Calculated properties

[HSE06 level and multiphonon plus radiative capture, with detailed balance] Ba-doped Al18Ga18N36: temperature position of the DLTS peak = 829 K
[HSE06 level and multiphonon plus radiative capture, with detailed balance] Ba-doped Al16Ga20N36: temperature position of the DLTS peak = 786 K